r²SCAN gives InAlAsSb (Pmm2) (at 1 GPa) a computed minimum direct band gap of 0.628 eV.
evGW0@PBEsol gives delafossite silver aluminate (R3̄m) ((101̄0)-plane biaxial strain: +1.5%) a computed minimum direct band gap of 4.012 eV.
HSE06 predicts that CuAl₄InO₈ (R3m) has a computed minimum direct band gap of 2.125 eV.
DD-PBE0 gives Mg₂Se₃O (P2₁) (using the Mg₂S₃O cell parameters) a computed minimum direct band gap of 1.952 eV.
rSCAN predicts that CuGa₂AsS₂ (I4̄m2) (-1% [100] uniaxial strain) has a computed minimum direct band gap of 0.367 eV.
HISS predicts that GeSnS₃Se (Pm) has a computed minimum direct band gap of 1.538 eV.
BLYP+U gives HfTiN₂O (I4mm) ((110)-plane biaxial strain: -0.8%) a computed minimum direct band gap of 1.727 eV.
TM predicts that Sc₃AlN₄ (R3̄m) ((0001)-plane biaxial strain: -1%) has a computed minimum direct band gap of 1.472 eV.